Calculated properties

When the calcium-titanium pair (Ca$_{\mathrm{Al}}$–Ti$_{\mathrm{Al}}$) in w-AlN (charge +1, spin 1/2, about C1 symmetry, nucleus: Al with 4 N at 1.85 to 1.90 Å, 1.9 Å from the atom with the most spin, the higher in isotropic coupling's size of 2 such) is calculated with HSE06 (remark: the isotropic part lacks core polarization), the isotropic ²⁷Al hyperfine coupling a is -28.6 MHz and the axial ²⁷Al hyperfine coupling b (A∥ = a + 2b) is 0.87 MHz.